1. Ge1 Mg4 O8 Si1 in P3m1, under uniaxial strain of -1.6% in the [0001] direction: rigid-ion Morse (force field) mean atomic volume 11.0 Å3/atom
2. cubic K3Bi in Fm-3m: PET-MAD-S 1.6 (machine-learned potential) minimum optical phonon frequency ω_min at the Γ point (imaginary modes negative) 55.49 cm⁻¹
3. Cs2 N2 Se1 Zn3 in P6/mmm: PBE mean atomic volume 30.9 Å3/atom
4. N2 V1 Zr1 in P-3m1: SevenNet-l3i5 (machine-learned potential) minimum optical phonon frequency ω_min at the Γ point (imaginary modes negative) 132.9 cm⁻¹